Q: What does PBEsol+DMFT give for Al3Fe5 (Im-3m)?
A: The largest lasting moment of a d shell in the paramagnet is 2.329 μB and the largest instantaneous moment of a d shell is 2.619 μB.

Q: What does DFT-PBEsol give for Ir2Mo3Ni2W (Fmm2)?
A: The density of states within about 0.4 eV of the Fermi level is 0.747 states/eV per atom, the shear modulus (Hill average) is 143.4 GPa, the Young's modulus (Hill average) is 372.0 GPa, the highest zone-centre vibration of the computed cell is 253.3 cm⁻¹, the energy of mixing from Mo2IrNi and W2IrNi in the Pmmm structure is -2.238 meV/atom and the Poisson's ratio (Hill average) is 0.297.

Q: What does DFT (LDA) give for discandium carbide (R-3m) (on the lattice of Y2C)?
A: The density of states within about 0.2 eV of the Fermi level is 1.300 states/eV per atom and the mean Fermi velocity is 1.884 10⁵ m/s.

Task: estimate the rVV10 result for As2Cl2SSe (Pm).
Answer: highest zone-centre vibration of the computed cell 298.5 cm⁻¹

Task: estimate the PET-OMAD-S (machine-learned potential) result for AlMgS4Sc (Imma).
Answer: bulk modulus 82 GPa

Q: What does DFT-PBEsol give for Al6CuNi5 (Immm)?
A: The mean distance from Ni to its 10 nearest neighbours is 2.447 Å.

Task: estimate the DFT-PBEsol result for Bi3Ga5PSb (R3m).
Answer: formation energy 0.0 eV per atom

Q: What does DFT-PBEsol give for BaCl6CsGa (P312)?
A: The shear modulus (Hill average) is 4.08 GPa, the Young's modulus (Hill average) is 11.06 GPa, the elastic constant C11 is 25.20 GPa, the elastic constant C12 is 18.20 GPa and the elastic constant C13 is 8.59 GPa.